When Ti3Pt3Ge2Si (space group Imm2, No. 44) (+1.6% biaxial strain in the (001) plane, other dimensions held) is calculated with r2SCAN meta-GGA (remark: doubtful), the conduction-band effective mass is 0.58 m_e.